the reaction SiHCl3* → SiHCl2* + Cl* on Co/Si-terminated CoSi2(110) by r²SCAN+rVV10//rev-vdW-DF2 (remark: the same calculation in rev-vdW-DF2 missed its lab check; it probably has a faster way to split) -> intrinsic activation energy of the surface step, from the adsorbed reactant 0.30 eV, E_TS − E(gas-phase reactant) -0.18 eV
clean NiAl(110), Si atom (bonded to H and N, and to 2 Ni of the surface) of intact adsorbed SiH3(NiPr2), coverage = 1.08/nm2 by r²SCAN+rVV10 (remark: partly dissociated, with a bond stretched by over 18%) -> Si–H bond length 1.50 Å, Si–N bond length 1.75 Å, shortest Si–Ni bond length to the surface 2.28 Å, largest Si(adsorbate)–Ni(surface) bond distance 2.32 Å, vertical position with respect to the top non-H surface atom prior to adsorption 1.9 Å